Calculated properties

With PBEsol, we obtain for a (11-20)-oriented intermetallic BaRhAg2In4 surface (space group R-3m, #166) (t_film = 4.6 Å) an E_vac − E_F of 3.68 eV.